First-principles data

In2Se3-tet on PtS2; r2SCAN+rVV10; interlayer binding energy per unit area 13.05 meV/Å^2; d<sub>int</sub> 3.432 Å; interface dipole (ID) -0.078 eV
HfSSe/WTeS vdW heterojunction; r2SCAN+rVV10; interlayer binding energy per unit area 15.69 meV/Å^2; d<sub>int</sub> 3.416 Å; interface dipole (ID) 0.005 eV
arsenene/SnSe vdW heterojunction; r2SCAN+rVV10; interlayer binding energy per unit area 19.51 meV/Å^2; d<sub>int</sub> 3.294 Å; interface dipole (ID) 0.049 eV
Mo<sub>0.25</sub>W<sub>0.75</sub>Se<sub>2</sub>/WSSe vdW heterojunction; r2SCAN+rVV10; interlayer binding energy per unit area 17.70 meV/Å^2; d<sub>int</sub> 3.533 Å; interface dipole (ID) 0.028 eV
HfSe<sub>2</sub>/ZrS<sub>2</sub> vdW heterojunction; r2SCAN+rVV10; interlayer binding energy per unit area 13.71 meV/Å^2; d<sub>int</sub> 3.338 Å; interface dipole (ID) -0.037 eV
WSe2 on MoSe2; r2SCAN+rVV10; interlayer binding energy per unit area 17.39 meV/Å^2; d<sub>int</sub> 3.547 Å; interface dipole (ID) -0.045 eV
Mo<sub>0.5</sub>W<sub>0.5</sub>S<sub>2</sub>/WTeS vdW heterojunction; r2SCAN+rVV10; interlayer binding energy per unit area 17.95 meV/Å^2; d<sub>int</sub> 3.379 Å; interface dipole (ID) -0.026 eV
HfSe<sub>3</sub>/BiOBr vdW heterojunction; r2SCAN+rVV10; interlayer binding energy per unit area 13.23 meV/Å^2; d<sub>int</sub> 3.518 Å